Calculated properties

## InP [F-43m], In on P's site at the In core of the 90° Shockley partial, Burgers vector 1/6⟨112⟩, line along ⟨110⟩, glide plane (111), core structure: glide set, with the double-period reconstruction, one defect per 16.7 Å of line
HSE06 on r²SCAN geometries results
remark: the same calculation in r2SCAN missed its lab check in Si
E_b to the dislocation (E_b > 0 attractive), E_F − E_VBM = 0.82 eV: 1.98 eV
E_b to the dislocation (E_b > 0 attractive), E_F − E_VBM = 1.35 eV: 1.55 eV

## MoF5 on CO-precovered Mo(110) (10.7 CO/nm²), cell cross-section 1.12 nm^2
RPBE//rev-vdW-DF2 results
remark: the same calculation in rev-vdW-DF2 missed its lab check on clean surfaces; an adsorbed state may be short-lived; it may split as it lands; it binds differently on the clean surface
ΔE_ads relative to the clean surface (positive = weaker adsorption): 3.43 eV

## β-Si3N4(0001) with 6.0 NH2 and 6.0 NH per nm², band of the rock of CH2 bonded to two C (the higher in wavenumber of 2 such; one mode per cell) at the reacting site after the step Ru(chd)(CO)3 → Ru(chd)(CO)2* + CO (chd = 1,3-cyclohexadiene), 1.5 nm² cell
rev-vdW-DF2 results
remark: not checked against measurements; the product may have lower forms
absolute IR intensity A per cell (E-field perpendicular to the surface): 0.0 km/mol

## clean (001)-oriented monoclinic HfO2 surface, C atom (in C3H9Si; bonded to 3 H and Si; C-Si 1.86 Å; one of 2 alike) of reacted SiHMe3 (split into C3H9Si (on Hf and O) and H (on Hf)), adsorption density 0.95 nm⁻²
r²SCAN ΔSCF on r²SCAN+rVV10 geometries results
remark: not checked against measurements; the surface is metastable, as it has a lower form; other products may be lower
core-level C 1s binding-energy shift (relative to C bonded to 3 H and Si in gaseous SiHMe3): -0.28 eV
initial-state part of the C 1s shift (relative to C bonded to 3 H and Si in gaseous SiHMe3): 0.81 eV
final-state (screening) part of the C 1s shift (relative to C bonded to 3 H and Si in gaseous SiHMe3): -1.09 eV

## Ge migration along the fcc Rh Σ11 (113)[1-10] symmetric tilt GB
r²SCAN results
remark: this method missed its lab check
Q along [1-10] (formation + migration): 2.40 eV
Q along [33-2] (formation + migration): 2.89 eV
activation energy in the easiest direction minus the bulk value: -0.68 eV
Q_gb − Q_v + E_seg (minimum over directions, E_seg < 0 for segregation): -0.98 eV

## O in a subsurface interstitial site below the N-terminated (10-11) face of TaN in the ε phase, 1.2 O/nm², most stable site at a depth of 2.15–4.3 Å
rev-vdW-DF2 results
Δz of O from the topmost clean-surface atoms (positive outward): -3.88 Å
nearest-neighbor O–Ta distance: 2.03 Å
nearest-neighbor O–N distance: 2.38 Å
atoms-in-molecules (AIM) charge of oxygen: -1.18 e

## anatase titania, N substitutional on O, total spin moment of 2 μB in the +3 charge state and 1 μB in the +2 charge state, with a metastable structure in the +3 charge state
HISS results
remark: one charge is never the lowest (negative U); a lower electronic state was found; one vibration describes it poorly; such values missed their lab check
mean number of phonons emitted (Huang–Rhys factor) on relaxing in charge state +3 from the charge +2 geometry: 61
ħω_eff, charge state q = +3, along the +3/+2 configuration coordinate: 27 meV
mean number of phonons emitted (Huang–Rhys factor) on relaxing in charge state +2 from the charge +3 geometry: 54
ħω_eff, charge state q = +2, along the +3/+2 configuration coordinate: 30 meV
full width at half maximum of the emission band at 0 K for electron capture at charge +3: 0.49 eV

## Si(100)-2×1 with both atoms of every dimer capped by a single H, reaction Si-H* + Ni(iPr-amd)2 → Si-Ni(iPr-amd)* + HiPr-amd (ligand exchange on a hydrogen-ended surface; iPr-amd = N,N'-diisopropylacetamidinato), periodic surface cell, 1.18 nm²
RPBE//r²SCAN+rVV10 results
remark: not checked against measurements
adsorption energy before reaction, E(adsorbed) − E(separated): 0.77 eV
ΔE_rxn from the separated reactants to the separated products: -0.15 eV
reaction energy at the most stable site found, from separated reactants to separated products: -0.47 eV
reaction energy from separated reactants to adsorbed products, before desorption: 1.59 eV
product desorption energy: -1.74 eV

## Ti in the Σ17 (410)[001] symmetrical tilt grain boundary of fcc Cu, replacing Cu, 1.26 solute atoms per nm²
LDA + Landauer transport results
remark: the same calculation in r2SCAN missed its lab check on pure metals' clean boundaries; what a magnetic solute adds depends strongly on the functional; the functionals differ on the solute's moment; may not be converged; its magnetic state is unsure
spin-up RA product: 0.587 fΩ m²
spin-down specific resistance: 0.587 fΩ m²

## zinc(II) oxide (ZnO), Re substitutional on Zn, M_tot = 1 μ_B at q = +4, M_tot = 2 μ_B at q = +3
DD-r²SCAN results
remark: an unsure charge correction; such values missed their lab check
ΔE_rel at q = +4, initial geometry q = +3: 0.99 eV
mean number of phonons emitted (Huang–Rhys factor) on relaxing in charge state +4 from the charge +3 geometry: 32
ħω_eff, charge state q = +4, along the +4/+3 configuration coordinate: 27 meV
ΔE_rel at q = +3, initial geometry q = +4: 1.08 eV
mean number of phonons emitted (Huang–Rhys factor) on relaxing in charge state +3 from the charge +4 geometry: 34
ħω_eff, charge state q = +3, along the +4/+3 configuration coordinate: 28 meV

## amorphous In-Zn-O with In:Zn = 5:1, O atom (neighbours In at 2.17 Å (which has 5 O), In at 2.20 Å (5 O), In at 2.29 Å (5 O), In at 2.45 Å (5 O); 2.4 Å from the defect) at an O vacancy (charge +2; the missing O was bonded to 3 In; nearest metals In at 2.5 Å, In at 2.6 Å, In at 2.6 Å, In at 3.4 Å and In at 3.4 Å)
r²SCAN with half a core hole results
remark: such values missed their lab check; a learned potential made the glass
defect-induced shift of the same atom's O K-edge onset: 0.03 eV
shift of the intensity-weighted mean energy of the O K-edge absorption vs. the same atom with the defect absent: -0.27 eV

## gaseous Y(NEtMe)2(OH), name: bis(ethylmethylamido)(hydroxo)yttrium
ωB97M-V//ωB97X-D3(BJ) results
proportion of Y 5s character in the extra electron's orbital in the optimised anion structure: 43 %
proportion of Y 4d character in the extra electron's orbital in the optimised anion structure: 20 %
weight of the relaxed anion's excess-electron orbital outside the span of the occupied free-atom shells: 31 %
RMS orbital radius of the additional electron in the relaxed negative ion: 2.8 Å

## a Si dangling bond (backed by two Si and one O) near the interface of SiO2 on Si0.75Ge0.25(001) strained to Si, 0.7 Å into the Si0.75Ge0.25 from interface 2, total charge 0, reaction: Si-F → bare Si + F in a nearby bond
r²SCAN results
remark: one path at one site in one model; a lower spin state wasn't relaxed; not checked against measurements
E_TS − E_IS: 2.75 eV
back-reaction barrier, E_b,rev: 0.66 eV

## Ge vacancy with added 3 H near the interface of pseudomorphic Si0.5Ge0.5 on Si(001), in the Si0.5Ge0.5, 3.5 Å away from interface 1
r²SCAN results
remark: one site in one model; not checked against measurements
E_B (positive = exothermic binding) from 3 atomic H, same charge -1 on both sides of the reaction: 8.34 eV
binding energy of 3 H atoms with respect to free atoms, positive for bound, Fermi level at the middle of the Si0.5Ge0.5 band gap: 8.33 eV
binding energy w.r.t. 3 gas-phase H atoms (positive when bound), Fermi level at the conduction band edge of Si0.5Ge0.5: 8.12 eV

## transfer of one chlorine atom from SiCl4* to the surface, leaving SiCl3*, on CoSi(100) (Co/Si-terminated, 3.4 preadsorbed CH2CHCH2/nm²), cell cross-section 1.17 nm^2
rev-vdW-DF2 results
remark: this method missed its lab check on clean surfaces' barriers; the layer rearranges into a higher form than its reference, and a lower one may exist
forward activation barrier from the adsorbed reactant: 0.94 eV
apparent activation energy relative to the gas-phase reactant: 0.57 eV

## AlN(0001), with three F for every four top Al atoms, surface F atom (bonded to Al, and to Si of the adsorbate; 0.1 Å above the adsorbate-free surface's top heavy atom) beside reacted SiMe3Cl (split into C3H9Si (on F) and Cl (on Al)), coverage 1.00 per nm²
r²SCAN+rVV10 results
remark: the slab has an unscreened polarization field; other products may be lower
bonded F–Al distance: 1.79 Å
d(F–Si_ads): 1.80 Å

## the reaction AlH(CH3)2Cl* + RuCl3* → Al(CH3)2Cl* + RuHCl3* on Al/Ru-terminated RuAl(110)
harmonic transition-state theory on rev-vdW-DF2 results
remark: this method missed its lab check on barriers; an earlier saddle may be higher
base-10 logarithm of the per-site forward rate constant in s⁻¹ at 200 °C and unit coverages: 12.7
base-10 logarithm of the per-site forward rate constant in s⁻¹ at 300 °C and unit coverages: 12.4
base-10 logarithm of the per-site forward rate constant in s⁻¹ at 400 °C and unit coverages: 12.3
log10 of the site-normalized backward rate constant in s⁻¹ at unit coverages, 300 °C: 6.9

## 4H-carborundum, Ag substitutional on Si, 4H polytype, charge +1, spin 1, on the hexagonal site of Si, about C1 symmetry, nucleus: C with 4 Si at 1.88 to 1.89 Å, 2.9 Å from the atom with the most spin, mean of 2 alike
DD-PBE0 on HSE06 geometries results
¹³C Fermi contact term a: 6.24 MHz
b(¹³C) (where A∥ = a + 2b): 2.16 MHz
site spin magnetisation (Voronoi-cell integration): 0.039 electrons

## initially bare ZrN(100), after adsorbing 4.8 I per nm², removal of one surface atom as ZrI4(g), 0.84 nm² cell
RPBE//r²SCAN+rVV10 results
remark: not checked against measurements; an upper bound
removal energy at the easiest site found, with any ligands taken from the surface: 4.39 eV

## H interstitial in amorphous In-Sn-Zn-O (In:Sn:Zn = 4:1:1), 150-atom cell, configuration 1
DD-PBE0 results
remark: a learned potential made the glass; the activation energy is too high, to judge by measurements on In-Ga-Zn oxides
effective long-range hopping barrier with the deepest site as energy zero, charge +1: 1.28 eV

## siloxane-bridged bare quartz SiO2(0001) (α phase), one impact of a neutral 25 eV Ar atom, incident along the normal, aimed at a point 0.1 Å from the highest Si atom, on a line that passes 1.57 Å from O at the top and 1.51 Å from O 0.1 Å below the top, slab at 0 K, at the moment of the greatest force on the projectile
PBEsol on r²SCAN geometries results
remark: not checked against measurements; one trajectory, not a mean
PE vs. resting slab + distant projectile: 15.17 eV

## Al(CH3)ClF(ads) → Al(CH3)Cl(ads) + F(ads) on Al-terminated D023-ZrAl3(110)
r²SCAN+rVV10//rev-vdW-DF2 results
remark: the same calculation in rev-vdW-DF2 missed its lab check
forward activation barrier from the adsorbed reactant: 0.58 eV
apparent activation energy relative to the gas-phase reactant: -1.60 eV

## a-InGaZnO4 surface at a coverage of 6.9 OH/nm², band of the bend of OH bonded to two Zn (the 3rd highest in wavenumber of 3 such; one mode per cell) at the reacting site before the step O-MoO2Cl* + H2O → O-MoO2(OH)* + HCl (earlier: MoO2Cl2 binds at O-H and loses Cl as HCl), supercell cross-section 1.2 nm²
r²SCAN+rVV10 results
remark: not checked against measurements; one small patch, and a learned potential made the glass
absolute IR intensity A per cell (E-field perpendicular to the surface): 31 km/mol

## amorphous In-Ga-O with In:Ga = 2:1, In atom (bonded to 6 O; to 5 O without the defect; 3.99 Å from the defect) at interstitial H (charge -1; as H on metal; nearest metals In at 1.8 Å, In at 2.0 Å, Ga at 2.4 Å, Ga at 3.3 Å and Ga at 3.6 Å)
HSE06 on r²SCAN geometries results
remark: such values missed their lab check, which had only other elements; a learned potential made the glass; usually not the lowest form at this charge
¹¹⁵In NMR quadrupolar coupling parameter C_Q: 258 MHz

## niobium subnitride (Nb2N) [P-31m, trigonal], Ga diffusion via vacancies, occupying the Nb lattice site, associated with a missing Nb atom
RPBE on r²SCAN geometries results
remark: not checked against measurements
E_b(solute–vacancy), with E_b > 0 for attraction: 0.43 eV

## a single In adatom on bare MgO(100)
HSE06//r²SCAN+rVV10 results
remark: the same calculation in r2SCAN+rVV10 missed its lab check on barriers
lowest hopping diffusion barrier: 0.046 eV

## a-InGaZnO (In:Ga:Zn = 1:2:1), In atom (bonded to 6 O; 3.52 Å from the defect) at an O vacancy with one H 3.9 Å away (charge -1; as H on metal; the missing O was bonded to 1 In, 2 Ga and 1 Zn; the metals nearest to the vacant site are Ga at 1.8 Å, In at 2.0 Å, In at 2.2 Å, Zn at 2.5 Å and In at 3.2 Å)
LAK on r²SCAN geometries results
remark: such values missed their lab check, which had only other elements; a learned potential made the glass; the structure isn't a minimum in HSE06; metals trap two of the electrons, and in HSE06 such forms are almost never as stable as charge +1
¹¹⁵In NMR quadrupolar coupling parameter C_Q: -408 MHz

## bixbyite indium sesquioxide [Ia-3, cubic], Zn–N complex (Zn_In–N_O), charge +3, spin 1/2, on the In site with 6 O at a mean 2.19 Å, about C1 symmetry, nucleus: N with 2 O at 1.33 Å and 1 Zn at 1.93 Å, part of the defect and with the most spin
HSE06 results
smallest-magnitude principal value of the ¹⁴N hyperfine tensor: 5.60 MHz
¹⁴N principal hyperfine coupling constant (middle by magnitude): 6.69 MHz
¹⁴N hyperfine A-tensor eigenvalue with the largest absolute value: 116 MHz
core contribution to A_iso(¹⁴N): -36.1 MHz

## single Mg-for-Si substitution 5.1 Å under the mixed Si–Ti termination of Ti5Si3(0001)
RPBE on rescaled rev-vdW-DF2 geometries results
remark: the same calculation in rev-vdW-DF2 missed its lab check on pure metals; run without spin, though it may be magnetic
substitutional formation energy E_form (Mg supplied by solid magnesium, Si removed to solid silicon): 3.33 eV

## A-type lanthanum(III) oxide, C substitutional on O, total spin moment of 0 μB in the +4 charge state and 1 μB in the +3 charge state, with a metastable structure in the +3 charge state
HISS results
remark: it has rearranged away from the named sites; one charge is never the lowest (negative U); the host also self-traps holes; such values missed their lab check
E_em for hole capture at q = +3 (vertical, if radiative): 2.19 eV
optical ionization energy (vertical) for hole detrapping from charge +4: 5.17 eV

## theta-aluminium oxide [C2/m, monoclinic], H–F complex (H_i–F_O), charge +1, spin 1/2, on the O site with 3 Al at a mean 1.83 Å, about C1 symmetry, nucleus: O with 1 H at 1.44 Å and 3 Al at 1.79 to 1.94 Å, 1.44 Å from the atom with the most spin
HSE06 results
remark: this charge is never the stable one
smallest-magnitude principal value of the ¹⁷O hyperfine tensor: -127 MHz
oxygen-17 hyperfine interaction tensor eigenvalue with the middle absolute value: -127 MHz
largest-magnitude principal value of the ¹⁷O hyperfine tensor: -236 MHz
core spin-polarisation contribution to A_iso(¹⁷O): 28.9 MHz

## BN [F-43m], Si on B's site next to a vacancy of B, charge +1, spin 3/2, about Cs symmetry, nucleus: B with 4 N at 1.53 to 1.58 Å, 3.09 Å from the atom with the most spin, mean of 2 alike
r²SCAN on HSE06 geometries results
remark: in a test radical the isotropic part was over 25% off the all-electron value
¹¹B isotropic HFCC: -7.64 MHz
dipolar hyperfine coupling T of ¹¹B (A∥ = a_iso + 2T): 0.98 MHz